revTPSS predicts that NbPt2 [Immm] has a calculated energy band gap of 0.0 eV.

HSE06 hybrid DFT predicts that BeCd3S4 [I-42m] (-1% uniaxial strain along [110]) has a calculated energy band gap of 2.7 eV.

DFT-LDA gives TiPt5P [P4/mmm] (+2% biaxial strain in the (001) plane) a calculated energy band gap of 0.0 eV.

PBE0 gives ZnSeO4 [I41/a] a calculated energy band gap of 5.0 eV.

sX-LDA gives RhMnNi2Se8 [C2/m, monoclinic] (at 4 gigapascals) (remark: not the ground state; doubtful) a calculated energy band gap of 0.0 eV.

HSE06 hybrid DFT gives CoNi [Pmma, orthorhombic] a calculated energy band gap of 0.0 eV.

HSE06 hybrid DFT gives CdHg2Zn2Se5 [R3m] (R3m order with 25% unlike pairs) a calculated energy band gap of 0.9 eV.

GGA-PBEsol gives La2YScO6 [P-6m2, hexagonal] (-1% [0001] uniaxial strain) a calculated energy band gap of 1.6 eV.

r2SCAN+D4 gives BaLuP2O8 [P-3m1] (+1% biaxial strain in the (0001) plane) a calculated energy band gap of 0.0 eV.

r2SCAN meta-GGA gives NiCu6 [R-3, rhombohedral] a calculated energy band gap of 0.0 eV.

AM05 gives In2SnS [Pmn21, orthorhombic] (constrained to the In2SnSe lattice) a calculated energy band gap of 0.0 eV.

r2SCAN meta-GGA gives Au2MgSiS3Se [Cm, monoclinic] a calculated energy band gap of 1.4 eV.

PBEsol+SOC predicts that CsBrF2 [R-3m, rhombohedral] (constrained to the RbBrF2 lattice) has a calculated energy band gap of 2.9 eV.

DFT-LDA predicts that TiNi3 [Pmmn, orthorhombic] has a calculated energy band gap of 0.0 eV.

HSE06 hybrid DFT predicts that CdAl4Sb4Se [R3m, rhombohedral] (-2.4% [11-20] uniaxial strain) has a calculated energy band gap of 1.4 eV.

HSE06 hybrid DFT gives In4SiO8 [C2/m, monoclinic] a calculated energy band gap of 2.8 eV.

r2SCAN+D3(BJ) predicts that C28H16S2 [P21/c, monoclinic] (at 3 gigapascals) has a calculated energy band gap of 1.6 eV.

HSE06 hybrid DFT predicts that Pb2CdZnSe4 [Pm] has a calculated energy band gap of 1.9 eV.

MS-PBEl gives Cu2HgSiSe2Te2 [Ama2, orthorhombic] a calculated energy band gap of 0.0 eV.

MN15-L predicts that La2NiO4 [I4/mmm] has a calculated energy band gap of 0.7 eV. Experimentally, La2NiO4 (I4/mmm) has a band gap of 4.0 eV (K2NiF4 type).

LC-ωPBE gives oxygen (O) [P41212, tetragonal] a calculated energy band gap of 9.9 eV.

r2SCAN-L predicts that MnNiSeS [Pmm2] (+2% uniaxial strain along [010]) has a calculated energy band gap of 0.0 eV.

DFT-LDA gives C4H4N6S2 [C2/c, monoclinic] a calculated energy band gap of 3.3 eV.

B3LYP gives Al2B3N5 [I-4m2, tetragonal] a calculated energy band gap of 4.5 eV.

HSE06 hybrid DFT gives Ir3Rh3Pt2Al8 [Fmm2] (Fmm2 order with 71% unlike pairs) a calculated energy band gap of 0.0 eV.

SOGGA gives Mn2PtIn3 [P4/mmm] a calculated energy band gap of 0.0 eV.

HSE06 hybrid DFT predicts that ordered Sn0.5Ge0.5Pb2 [Cm, monoclinic] has a calculated energy band gap of 0.0 eV.

HSE03 predicts that SrCo2O3 [Cmmm, orthorhombic] (+1.12% shear deformation between [001] and [010]) has a calculated energy band gap of 0.0 eV.

WC predicts that Y2LuScS6 [C2/m] has a calculated energy band gap of 0.5 eV.

TASK gives Pb2TiO4 [I4/mmm, tetragonal] (constrained to the Ca2TiO4 lattice) a calculated energy band gap of 1.6 eV.

EV93 gives LaF2I [R-3m, rhombohedral] (-3% (0001) biaxial strain) a calculated energy band gap of 2.8 eV.

DFT-LDA predicts that cobalt(III) selenide (Co2Se3) [P21/m, monoclinic] has a calculated energy band gap of 0.0 eV.